Calculated properties

We ran r²SCAN on Al2Cu9Ge [P4/mmm] and found that its shortest Cu–Al bond length is 2.57 Å, its first-neighbor distance r(Cu–Cu) is 2.57 Å and its shortest Cu–Ge bond length is 2.58 Å. When NiMg3O4 [Cmmm] is calculated with r2SCAN+U, the shortest Mg–O bond length is 2.08 Å and the shortest Ni–O bond length is 2.11 Å. When CuBiFr2Br6 [Fm-3m] is calculated with r2SCAN+rVV10, the shortest Cu–Br bond length is 2.63 Å, the shortest Bi–Br bond length is 2.87 Å and the shortest Fr–Br bond length is 3.89 Å. When Sn3Ag5 [Cmcm] is calculated with r²SCAN, the first-neighbor distance r(Ag–Ag) is 2.81 Å and the shortest Ag–Sn bond length is 2.84 Å. When ZrTiAs [Pnma] is calculated with r²SCAN, the shortest Ti–As bond length is 2.59 Å and the shortest Zr–As bond length is 2.78 Å. When RuCsP4O12 [P2_1] is calculated with r²SCAN, the shortest P–O bond length is 1.46 Å, the shortest Ru–O bond length is 2.02 Å and the shortest Cs–O bond length is 2.96 Å. When Ru2CrNb3 [Cmmm] is calculated with r²SCAN, the shortest Nb–Cr bond length is 2.65 Å and the shortest Nb–Ru bond length is 2.69 Å. We ran r²SCAN on InPdY [P-62m] and found that its shortest Pd–In bond length is 2.76 Å and its shortest Y–Pd bond length is 3.01 Å. When NaLiH2 [R-3m] is calculated with r²SCAN, the shortest Li–H bond length is 2.14 Å and the shortest Na–H bond length is 2.31 Å. We ran r2SCAN+U+rVV10 on Co2TlNaCl8 [P-1] and found that its shortest Co–Cl bond length is 2.17 Å, its shortest Na–Cl bond length is 2.77 Å and its shortest Tl–Cl bond length is 3.39 Å. We ran r²SCAN on V2EuPoO8 [I-4m2] and found that its shortest V–O bond length is 1.72 Å, its shortest Po–O bond length is 2.32 Å and its shortest Eu–O bond length is 2.39 Å. When LiMnF4 [I41md] is calculated with r2SCAN+U, the shortest Mn–F bond length is 1.84 Å and the shortest Li–F bond length is 1.99 Å.